First-principles data

[hybrid DFT (HSE06)] Mg₂ZnV₂O₈ (space group C2/m): average distance between Mg and its 6 nearest neighbours = 2.103 angstrom, average distance between Zn and its 6 nearest neighbours = 2.119 angstrom